Task: estimate the r2SCAN result for CeO (cerium monoxide) [Fm-3m].
Answer: E 216 GPa

Q: What does r2SCAN give for Be11 C4 N2 [C2/m]?
A: The volumetric mass density is 2.33 g/cm3, the formation energy ΔEcp relative to the most competing phases is 43 meV per atom and the atomisation energy per atom is 5.33 eV per atom.

Task: estimate the r2SCAN result for Li2 Mn1 O6 Te1 [P-31c].
Answer: heat of formation -1.81 eV per atom

Task: estimate the a fit to the RPA's screening (on r2SCAN's bands) result for rock salt magnesium sulfide [Fm-3m].
Answer: range-separation parameter μ 1.28 Å⁻¹